Calculated properties

formula; space group; system; theory; energy difference ΔE with respect to the unstrained lattice [meV/atom]; average in-plane stress (σxx + σyy)/2 (tensile > 0) [GPa]
GaAlAsSb; P3m1; -0.5% biaxial strain in the (0001) plane; rSCAN; 0.654; -0.712